r2SCAN run on Rh2YCa (space group No. 123) finished: plasma frequency = 5.73 eV, √⟨v_F²⟩ = 8.41 ×10⁵ m/s, electrical resistivity times electron MFP = 12.8 ×10⁻¹⁶ Ω m², smallest principal plasma frequency = 5.59 eV, maximum plasma frequency = 5.80 eV, figure of merit ρλ along the optimal transport axis = 12.5 ×10⁻¹⁶ Ω m²
r2SCAN run on InZnY6 (space group No. 139) finished: plasma frequency = 2.60 eV, √⟨v_F²⟩ = 4.05 ×10⁵ m/s, electrical resistivity times electron MFP = 31.9 ×10⁻¹⁶ Ω m², smallest principal plasma frequency = 0.90 eV, maximum plasma frequency = 3.12 eV, figure of merit ρλ along the optimal transport axis = 22.6 ×10⁻¹⁶ Ω m²
r2SCAN run on CaBiRh2O6 (space group R3) finished: plasma frequency = 0.95 eV, √⟨v_F²⟩ = 0.90 ×10⁵ m/s, electrical resistivity times electron MFP = 56.1 ×10⁻¹⁶ Ω m², smallest principal plasma frequency = 0.74 eV, maximum plasma frequency = 1.03 eV, figure of merit ρλ along the optimal transport axis = 46.6 ×10⁻¹⁶ Ω m²
r2SCAN run on AuW4Ta5 (space group No. 123) finished: plasma frequency = 4.29 eV, √⟨v_F²⟩ = 3.59 ×10⁵ m/s, electrical resistivity times electron MFP = 11.3 ×10⁻¹⁶ Ω m², smallest principal plasma frequency = 3.44 eV, maximum plasma frequency = 4.65 eV, figure of merit ρλ along the optimal transport axis = 9.51 ×10⁻¹⁶ Ω m²
r2SCAN run on Ag4CaGe2 (space group No. 65) finished: plasma frequency = 5.86 eV, √⟨v_F²⟩ = 9.26 ×10⁵ m/s, electrical resistivity times electron MFP = 13.7 ×10⁻¹⁶ Ω m², smallest principal plasma frequency = 5.09 eV, maximum plasma frequency = 6.94 eV, figure of merit ρλ along the optimal transport axis = 10.5 ×10⁻¹⁶ Ω m²
r2SCAN run on Ir2CoScB2 (space group No. 65) finished: plasma frequency = 3.68 eV, √⟨v_F²⟩ = 5.19 ×10⁵ m/s, electrical resistivity times electron MFP = 19.6 ×10⁻¹⁶ Ω m², smallest principal plasma frequency = 2.76 eV, maximum plasma frequency = 4.38 eV, figure of merit ρλ along the optimal transport axis = 14.8 ×10⁻¹⁶ Ω m²
r2SCAN run on LaYMg14 (space group Amm2) finished: plasma frequency = 3.71 eV, √⟨v_F²⟩ = 4.91 ×10⁵ m/s, electrical resistivity times electron MFP = 19.9 ×10⁻¹⁶ Ω m², smallest principal plasma frequency = 2.75 eV, maximum plasma frequency = 4.55 eV, figure of merit ρλ along the optimal transport axis = 14.3 ×10⁻¹⁶ Ω m²
r2SCAN run on CoY3 (space group No. 12) finished: plasma frequency = 1.54 eV, √⟨v_F²⟩ = 1.83 ×10⁵ m/s, electrical resistivity times electron MFP = 40.8 ×10⁻¹⁶ Ω m², smallest principal plasma frequency = 1.20 eV, maximum plasma frequency = 1.71 eV, figure of merit ρλ along the optimal transport axis = 33.2 ×10⁻¹⁶ Ω m²
r2SCAN run on ZnCuZr2 (space group No. 123) finished: plasma frequency = 3.90 eV, √⟨v_F²⟩ = 3.10 ×10⁵ m/s, electrical resistivity times electron MFP = 11.1 ×10⁻¹⁶ Ω m², smallest principal plasma frequency = 3.87 eV, maximum plasma frequency = 3.95 eV, figure of merit ρλ along the optimal transport axis = 10.5 ×10⁻¹⁶ Ω m²
r2SCAN run on Sc3RuIr2Ge3 (space group Amm2) finished: plasma frequency = 4.53 eV, √⟨v_F²⟩ = 6.18 ×10⁵ m/s, electrical resistivity times electron MFP = 15.4 ×10⁻¹⁶ Ω m², smallest principal plasma frequency = 1.66 eV, maximum plasma frequency = 7.47 eV, figure of merit ρλ along the optimal transport axis = 5.84 ×10⁻¹⁶ Ω m²
r2SCAN run on ScHfSn4 (space group Amm2) finished: plasma frequency = 3.93 eV, √⟨v_F²⟩ = 6.48 ×10⁵ m/s, electrical resistivity times electron MFP = 22.5 ×10⁻¹⁶ Ω m², smallest principal plasma frequency = 2.93 eV, maximum plasma frequency = 4.87 eV, figure of merit ρλ along the optimal transport axis = 15.7 ×10⁻¹⁶ Ω m²
r2SCAN run on Pb2Mg2Ba (space group No. 129) finished: plasma frequency = 4.29 eV, √⟨v_F²⟩ = 10.1 ×10⁵ m/s, electrical resistivity times electron MFP = 30.8 ×10⁻¹⁶ Ω m², smallest principal plasma frequency = 0.74 eV, maximum plasma frequency = 5.22 eV, figure of merit ρλ along the optimal transport axis = 21.0 ×10⁻¹⁶ Ω m²
r2SCAN run on Ga3Ru4Hf (space group No. 47) finished: plasma frequency = 4.80 eV, √⟨v_F²⟩ = 4.15 ×10⁵ m/s, electrical resistivity times electron MFP = 10.6 ×10⁻¹⁶ Ω m², smallest principal plasma frequency = 3.67 eV, maximum plasma frequency = 6.03 eV, figure of merit ρλ along the optimal transport axis = 6.89 ×10⁻¹⁶ Ω m²
r2SCAN run on GaAuPd2 (space group No. 123) finished: plasma frequency = 6.53 eV, √⟨v_F²⟩ = 9.10 ×10⁵ m/s, electrical resistivity times electron MFP = 11.2 ×10⁻¹⁶ Ω m², smallest principal plasma frequency = 6.17 eV, maximum plasma frequency = 7.22 eV, figure of merit ρλ along the optimal transport axis = 10.2 ×10⁻¹⁶ Ω m²
r2SCAN run on CmO2 (space group No. 225) finished: plasma frequency = 2.58 eV, √⟨v_F²⟩ = 2.20 ×10⁵ m/s, electrical resistivity times electron MFP = 19.2 ×10⁻¹⁶ Ω m², transport spin polarization P_t = 100 %
r2SCAN run on RhMgSr (space group No. 62) finished: plasma frequency = 3.04 eV, √⟨v_F²⟩ = 4.38 ×10⁵ m/s, electrical resistivity times electron MFP = 25.4 ×10⁻¹⁶ Ω m², smallest principal plasma frequency = 2.84 eV, maximum plasma frequency = 3.31 eV, figure of merit ρλ along the optimal transport axis = 20.8 ×10⁻¹⁶ Ω m²
r2SCAN run on La4In3Ga (space group P4/mmm) finished: plasma frequency = 3.06 eV, √⟨v_F²⟩ = 5.22 ×10⁵ m/s, electrical resistivity times electron MFP = 34.7 ×10⁻¹⁶ Ω m², smallest principal plasma frequency = 2.69 eV, maximum plasma frequency = 3.23 eV, figure of merit ρλ along the optimal transport axis = 29.8 ×10⁻¹⁶ Ω m²
r2SCAN run on Sc4SnGe2 (space group I-42d) finished: plasma frequency = 0.87 eV, √⟨v_F²⟩ = 2.01 ×10⁵ m/s, electrical resistivity times electron MFP = 180 ×10⁻¹⁶ Ω m², smallest principal plasma frequency = 0.81 eV, maximum plasma frequency = 0.97 eV, figure of merit ρλ along the optimal transport axis = 138 ×10⁻¹⁶ Ω m²
r2SCAN run on G-phase Al16Co7Zr6 finished: plasma frequency = 2.31 eV, √⟨v_F²⟩ = 2.61 ×10⁵ m/s, electrical resistivity times electron MFP = 27.9 ×10⁻¹⁶ Ω m², transport spin polarization P_t = 33 %
r2SCAN run on IrCdAsO6 (space group No. 163) finished: plasma frequency = 0.74 eV, √⟨v_F²⟩ = 1.30 ×10⁵ m/s, electrical resistivity times electron MFP = 126 ×10⁻¹⁶ Ω m², smallest principal plasma frequency = 0.06 eV, maximum plasma frequency = 0.91 eV, figure of merit ρλ along the optimal transport axis = 84.0 ×10⁻¹⁶ Ω m²
r2SCAN run on EuGe2O5 (space group C2/c) finished: plasma frequency = 1.43 eV, √⟨v_F²⟩ = 1.32 ×10⁵ m/s, electrical resistivity times electron MFP = 93.5 ×10⁻¹⁶ Ω m², smallest principal plasma frequency = 1.34 eV, maximum plasma frequency = 1.50 eV, figure of merit ρλ along the optimal transport axis = 87.4 ×10⁻¹⁶ Ω m²
r2SCAN run on LaMg12 (space group I4/mmm) finished: plasma frequency = 4.12 eV, √⟨v_F²⟩ = 6.77 ×10⁵ m/s, electrical resistivity times electron MFP = 21.3 ×10⁻¹⁶ Ω m², smallest principal plasma frequency = 3.37 eV, maximum plasma frequency = 5.32 eV, figure of merit ρλ along the optimal transport axis = 13.8 ×10⁻¹⁶ Ω m²
r2SCAN run on BiU2N2 (space group I4/mmm) finished: plasma frequency = 1.77 eV, √⟨v_F²⟩ = 2.07 ×10⁵ m/s, electrical resistivity times electron MFP = 36.1 ×10⁻¹⁶ Ω m², smallest principal plasma frequency = 1.20 eV, maximum plasma frequency = 2.00 eV, figure of merit ρλ along the optimal transport axis = 29.8 ×10⁻¹⁶ Ω m²
r2SCAN run on ZnPt3Ba3 (space group No. 12) finished: plasma frequency = 2.11 eV, √⟨v_F²⟩ = 3.51 ×10⁵ m/s, electrical resistivity times electron MFP = 42.7 ×10⁻¹⁶ Ω m², smallest principal plasma frequency = 1.65 eV, maximum plasma frequency = 2.39 eV, figure of merit ρλ along the optimal transport axis = 33.3 ×10⁻¹⁶ Ω m²